Calculated properties

- α-cristobalite SiO2(101) surface with 4.9 single silanol groups/nm², reaction La-O-H* + SiH(NMe2)3 → La-O-SiH(NMe2)2* + HNMe2 (next cycle's ligand exchange; following O-H* + LaCp3 → O-La(C5H5)2* + CpH and then O-La(C5H5)2* + H2O → O-La(C5H5)(OH)* + CpH and then O-La(C5H5)(OH)* + H2O → O-La(OH)2* + CpH; the grafted La is bonded to two O and two OH of the surface), 1.63 nm² cell: HSE06-D3(BJ)//r²SCAN+rVV10 (remark: r2SCAN+rVV10 missed its lab check on barriers; a higher saddle may lie on the way; the reference surface relaxed to a lower form; the starting fragment isn't quite the equation's) activation energy Ea measured from the adsorbed state 0.59 eV, ETS relative to the separated reactants -0.85 eV
- LiF(100), ligand transfer F* + BFCl2 → Cl* + BF2Cl, which hands Cl to a top Li atom (originally bonded to 5 F), 1.18 nm² cell: r²SCAN+rVV10 (remark: not checked against measurements) adsorption energy of the reactant in the initial state, negative when bound -0.97 eV, reaction energy at infinite separation of both reactants and products -0.34 eV, reaction energy with products still adsorbed, relative to the separated reactants -0.70 eV, desorption energy of the volatile product 0.35 eV
- bulk CuCl [F-43m], etch reaction CuCl(s) + HBr(g) → CuBr(g) + HCl(g): HSE06-D3(BJ)//r²SCAN+rVV10 (remark: only r2SCAN+rVV10 has a lab check's verdict) net reaction energy per atom removed 2.32 eV
- alpha-Ge, substitutional Pd, net spin 1 μB at charge +1 and 0 μB at charge 0: HISS (remark: the spin is unsure; such values missed their lab check) vertical emission energy for radiative capture of an electron by the defect in charge state +1 0.82 eV, vertical hole photoionization energy of the defect in charge state +1 0.25 eV
- GaInO4Zn [#10], complex of a Sn atom occupying a Ga lattice site and a Zn-on-Ga antisite, with its cations ordered, net spin 1 μB at charge +1 and 0 μB at charge 0: DD-r²SCAN (remark: from an extrapolated curve; such barriers missed their lab check, and real ones can be far lower) Eb (Marcus), electron capture, q = +1 1.00 eV, classical activation energy for hole capture at charge 0, from the CC diagram 0.01 eV, Marcus barrier for hole capture in charge state 0 0.02 eV
- N2OSi2 [#36], Sb atom occupying a Si lattice site, net spin 1 μB at charge -2 and 0 μB at charge -3, in a metastable form at charge -3: HISS (remark: one charge is never the lowest (negative U); the same atoms are lower as another defect; this method missed its lab check) trap level Et − Ev (2-/3-) 6.17 eV, trap depth Ec − Et (2-/3-) 1.26 eV
- wurtzite GaN, Nb atom occupying a Ga lattice site, charge 0, spin 1, about C3v symmetry: HSE06 hybrid DFT total spin population on the Ga atoms 0.17 electrons, total spin population on the N atoms 0.32 electrons, total spin population on the Nb atoms 1.51 electrons
- subsurface interstitial N under the Si-terminated TaSi2(10-12) surface, the most weakly bound atom of an adsorbed layer of 9.8 N atoms/nm² (10 per cell), with the others left on the surface, most stable site 2.15 to 4.3 Å deep: rev-vdW-DF2 (remark: this method missed its lab check on pure metals; the layer reconstructs the surface, and other reconstructions may be lower) E_rel with respect to N_ads 1.74 eV
- elementary step Si3H8* → SiH3SiH2SiH2* + H* on the F-precovered (5.1 per nm²) Si-terminated IrSi(011) surface, axes b < a < c, 1.57 nm² cell: harmonic transition-state theory on rev-vdW-DF2 (remark: this method missed its lab check on clean surfaces' barriers) log10 kb (s⁻¹ per site, unit coverages) at 300 °C -0.9
- Al3Ru2 [#139], freestanding NW (wire axis ∥ [100], D = 0.92 nm), 15 atoms per repeat, as Al9Ru6, 300 K, current along the wire: RPBE on rescaled r²SCAN geometries (remark: not checked against measurements) ballistic conductance at E − EF = -0.2 eV 7.70 G₀, ballistic conductance at E − EF = -0.1 eV 6.42 G₀, ballistic conductance at E − EF = +0.1 eV 6.86 G₀, ballistic conductance at E − EF = +0.2 eV 6.10 G₀
- zinc-blende GaAs [F-43m], Ga on As's site next to O on As's site, charge 0, spin 1/2, about C1 symmetry, nucleus: Ga with 3 As at 2.46 to 2.50 Å and 1 Ga at 2.49 Å, 2.49 Å from the atom with the most spin: HSE06 hybrid DFT (remark: the isotropic part lacks core polarization) principal value of A(⁶⁹Ga) closest to zero 268 MHz, ⁶⁹Ga A-tensor eigenvalue of intermediate magnitude 274 MHz, gallium-69 hyperfine parameter along the principal axis of strongest coupling 345 MHz
- gas-phase dissociative ionization e⁻ + Nb(vinyl)F4 → Nb(vinyl)F3⁺ (rearranged) + F + 2 e⁻: CCSD(T)//ωB97X-D3(BJ) (remark: not checked against measurements) thermochemical threshold at 0 K 12.80 eV
- (Be, Hf) co-doped layered hexagonal AlN with 12.5% Be and 12.5% Hf on the cation sites, layers held flat, stress-free, one quasi-random Al36Be6Hf6N48 cell: DFT-LDA (remark: not checked against measurements) lattice constant a 3.292 angstrom, unit-cell edge c 4.217 angstrom
- indium zinc oxide (amorphous, 1 In per 1 Zn), In atom (bonded to 6 O; 3.97 Å from the defect) at an O vacancy (charge 0; the missing O was bonded to 1 In and 3 Zn; nearest metals In at 1.5 Å, Zn at 1.9 Å, Zn at 2.2 Å, Zn at 2.9 Å and Zn at 3.3 Å): r2SCAN meta-GGA (remark: not checked against measurements; a learned potential made the glass; with the core hole its sign may differ) initial-state In 1s core-level binding energy shift relative to the In average in the defect-free film -0.39 eV, initial-state In 1s core-level shift (CLS) from the same atom's binding energy in the pristine structure -0.01 eV
- wurtzite AlN [P63mc], O on N's site next to Ti on Al's site, charge +1, spin 1/2, about Cs symmetry, nucleus: Ti with 3 N at 1.94 to 2.07 Å and 1 O at 2.10 Å, part of the defect and with the most spin: HSE06 hybrid DFT (remark: transition-metal guests' couplings missed their lab check; the orbital term is left out, and may be large) A_dip(⁴⁷Ti) (A∥ = A_iso + 2A_dip) 16.0 MHz
- SiH3CH3 adsorbed on Ru/Si-terminated CsCl-type RuSi(110) precovered with 8.2 CH3 per nm², 0.97 nm² cell: RPBE//rev-vdW-DF2 (remark: the same calculation in rev-vdW-DF2 missed its lab check on clean surfaces; the surface itself rearranges; the layer rearranges into a higher form than its reference, and a lower one may exist) adsorbate binding energy (negative = attractive) 0.94 eV
- wurtzite Al0.75Sc0.25N with O on 6.25% of the anion sites and compensating vacancies on 2.08% of the cation sites, (0001) film at 0% biaxial strain, one quasi-random Al35Sc12N45O3 cell: DFT (PBEsol) (remark: the same calculation in HSE06 missed its lab check) calculated electronic band gap (counting any defect levels) 3.25 eV
- reaction Al(N(CH3)2)2(Me-amd)* → Al(N(CH3)2)(Me-amd)* + N(CH3)2* on Al/Cu-terminated θ-CuAl2(101), Me-amd: N,N'-dimethylacetamidinate: rev-vdW-DF2 d(Al–N) at the transition state for the bond being cleaved 2.92 angstrom, modulus of the imaginary harmonic frequency of the transition structure on a rigid slab 124 cm^-1, Bader charge on the adsorbate in the transition state (net) -0.40 e, ZPE correction to Ea,fwd -0.12 eV
- β-N4Si3 [#176], complex of a Hf atom occupying a Si lattice site and a vacancy on the N sublattice, charge -1, on the N site with 3 Si at 1.73 Å, atom: Si with 3 N at 1.78 to 1.81 Å, 1.7 Å from the defect: r2SCAN meta-GGA (remark: the vacancy's electrons may be shared out unevenly) Si Bader charge q (ground state) 1.88 e, Bader charge difference Δq of Si (defective minus pristine crystal) -1.20 e
- pre-reactive complex for gas-phase ligand exchange between IrCl3 and SiH3N(CH3)2 to give Ir(N(CH3)2)Cl2 and SiH3Cl, triplet: PBE0-D3(BJ)//ωB97X-D3(BJ) (remark: not checked against measurements; strong spin-orbit coupling is left out) ΔH(298 K) relative to separated reactants -173.8 kJ/mol
- •Si≡Si3 defect near the HfSiO4/Si(001) interface, 0.6 Å into the Si from interface 1, the upper (001) face of Si against HfSiO4, total charge 0, reaction: Si• + H2S → Si-SH + H: r2SCAN meta-GGA (remark: one path at one site in one model; the released atom ends up bonded, not free; an end point may not be fully relaxed; not checked against measurements) EFS relative to neutral DB + H2S(g) 0.60 eV
- HF attack on the germanium model cluster Ge(GeH3)(OH)2-GeH3 with Ge–Ge bond rupture in aqueous solution, 1 further explicit water, etchant at 1 mol/L, direct path with no adduct: ωB97M-V/SMD//B3LYP-D4 (remark: this method missed its lab check; ωB97M-V's barriers for Ge and SiGe are far above those from measured etch rates) activation free energy at 25 °C (largest rise from the reactants or any earlier minimum) 176.7 kJ/mol, common logarithm of the transition-state theory (TST) rate per bond per second in 1 molar etchant at 25 °C -18.2, log10 of the dilute-limit bimolecular TST rate constant per bond in M⁻¹ s⁻¹ at 25 °C -18.2
- one P atom on free-standing 1H-MoS2 monolayer containing one O_S substitution in the upper S sublayer: HSE06-D3(BJ) on r²SCAN+rVV10 geometries (remark: r2SCAN+rVV10 missed the one such barrier measured; bonds of the sheet break open; partly strain, at r2SCAN+rVV10's lattice constant) ETS for permeation (relative to the free atom) 2.06 eV, energy at the highest point of the path through the sheet, relative to an adatom on the pristine sheet 2.94 eV
- Ru interstitial within a freestanding 2H-WS2 monolayer: HSE06 hybrid DFT (remark: its charges may be different centres) favored charge state with the Fermi energy at the gap centre 0.00 e, highest thermodynamically stable charge state 1 e, lower end of the range of stable charges 0.00 e